Computed values

With r2SCAN, we obtain for the Ge_Si defect in beta-Si3N4 (μ_tot(q = 0) = 0 μB, μ_tot(q = -1) = 1 μB) (remark: one charge is never the lowest (negative U); such values missed their lab check) a Franck–Condon shift d_FC in charge state 0, from the geometry of charge state -1 of 1.61 eV, a Huang–Rhys factor on the q = 0 potential energy surface, starting from the q = -1 structure of 33, an effective harmonic phonon energy of the q = 0 potential energy curve in the 0/-1 configuration coordinate diagram of 44 meV, an effective harmonic phonon energy of the q = -1 potential energy curve in the 0/-1 configuration coordinate diagram of 40 meV and a full width at half maximum of the emission band at 0 K for hole capture at charge -1 of 0.69 eV.
With optB88-vdW//r2SCAN+rVV10, we obtain for RuO4 adsorbed on a full inhibitor layer of trimethoxy(phenyl)silane (bound by SiPh(OMe)3 + H* → SiC8H11O2* + CH4O; 2.1 per nm²), less one molecule per cell, on amorphous SiO2 with 4.1 OH per 100 Å² of surface (1.45 nm² supercell) (remark: not checked against measurements; one patch of a glass that a learned potential made; the reference layer relaxed to a lower form; the slab has a lower form) a molecular adsorption energy, E(surface + molecule) − E(surface) − E(molecule) of -0.67 eV.
With r2SCAN, we obtain for an O atom (bonded to 1 In, 1 Ga and 1 Zn; 2.75 Å from the defect) at an O vacancy (charge +2; the missing O was bonded to 1 Ga and 2 Zn; nearest metals Zn at 1.9 Å, Zn at 2.0 Å, Ga at 2.2 Å, Zn at 3.3 Å and Ga at 3.5 Å) in a-InGaZnO4 (low density, 5.24 g/cc) (remark: not checked against measurements; a learned potential made the glass; without the cell's charged background, about 0.2 eV higher per unit of positive charge; with the core hole its sign may differ) an initial-state O 1s core-level shift (CLS) from the mean O binding energy in the defect-free film of 0.32 eV and an initial-state O 1s core-level shift (CLS) from the same atom's binding energy in the pristine structure of 0.38 eV.
With a mean-field microkinetic model on RPBE//rev-vdW-DF2 (worse than guessing on published processes), we obtain for TiSi2 deposition by thermal ALD on (111)-oriented, silicon-terminated C54 TiSi2 exposed to TiI4 and then Si3H8 in each cycle (doses: 10 Pa for 2 s then 100 Pa for 10 s, with 5 s purges) (remark: this model missed its lab check; saturation is unsure, as dense layers rebuild the surface; no growth of TiSi2; that may be false, as this functional puts deposition too far uphill; not yet steady) a net number of Si atoms deposited per unit area per cycle at 400 °C of 0.042 atoms/nm² and a net number of Ti atoms deposited per unit area per cycle at 400 °C of 0.00 atoms/nm².
Calculations on an H atom (neighbours In at 1.87 Å (which has 5 O), In at 1.92 Å (5 O); nearest O at 2.31 and 2.58 Å) at an O vacancy holding one H (charge 0; as H on metal; the missing O was bonded to 4 In; nearest metals In at 1.9 Å, In at 2.0 Å, In at 2.4 Å, In at 3.8 Å and In at 3.8 Å) in amorphous In-Ga-O with In:Ga = 3:1 with LAK on r2SCAN geometries (remark: not checked against measurements; a learned potential made the glass; it may ionize in a larger cell; this form is never the stable one in HSE06) yield an isotropic part of the ¹H hyperfine tensor of 20.7 MHz, a ¹H hyperfine interaction along the principal axis of weakest coupling of 19.5 MHz, an A_mid(¹H) (hyperfine principal value of intermediate magnitude) of 19.9 MHz and an A_max(¹H) (hyperfine principal value of largest magnitude) of 22.8 MHz.
Calculations on the O_i–As_Si pair in Si-I (defect charge +1, Cs point symmetry) with HSE06 at r2SCAN's lattice yield a mean O–Si distance over 2 neighbors of the defect O atom in a 64-site cell with one k-point of 1.611 Å.
With HSE06, we obtain for Mo on Hf's site in monoclinic HfO2 (space group P21/c) (charge 0, spin 1, about C1 symmetry, nucleus: Hf with 7 O at 2.04 to 2.25 Å, 3.41 Å from the atom with the most spin) a spin-up minus spin-down electron count in the atom's Voronoi cell of 0.004 electrons and an integrated d spin density inside the atomic PAW sphere of 0.003 electrons.
With harmonic transition-state theory on optB88-vdW//rev-vdW-DF2, we obtain for the reaction BH3* + F* → BH2* + HF* on Mo(321) (remark: the same calculation in rev-vdW-DF2 missed its lab check on barriers) a log10 of the forward rate coefficient in s⁻¹ per surface site at 200 °C, for unit coverages of the reactants of -5.3, a log10 of the forward rate coefficient in s⁻¹ per surface site at 300 °C, for unit coverages of the reactants of -2.0, a log10 of the forward rate coefficient in s⁻¹ per surface site at 400 °C, for unit coverages of the reactants of 0.3 and a 300 °C reverse rate constant per site at unit coverages, log10(k/s⁻¹) of 10.8.
Calculations on perovskite SrTiO3 with 1 Cd for Sr in 4 formula units (stress-free, space group Amm2, pseudocubic axes a ≤ b ≤ c) with LDA (remark: not checked against measurements) yield a cell length a of 3.813 Å, a unit-cell edge length b of 3.830 Å, a c-axis lattice constant of 3.845 Å, a cell volume divided by the number of formula units of 56.15 Å³ and an average M–X–M angle between connected octahedra of 160.8 °.
With optB88-vdW//rev-vdW-DF2, we obtain for the reaction Ir(cod)(Cp)* + O* → Ir(Cp)* + cyclo[CH(O)CH2CH2CHCHCH2CH2CH]* on Ir(111) (cod: 1,5-cyclooctadiene) (remark: this method puts whole depositions too far uphill) an energy of reaction with all species adsorbed separately of -1.73 eV.
With optB88-vdW//rev-vdW-DF2, we obtain for CHC on Ru(0001) with 5.9 preadsorbed I atoms per nm² (surface cell area 1.02 nm²) (remark: the same calculation in rev-vdW-DF2 missed its lab check on clean surfaces) an energy of formation from CH4(g) and H2(g) of 3.08 eV and a coverage-induced change in adsorption energy from the clean surface (positive if weaker) of 1.12 eV.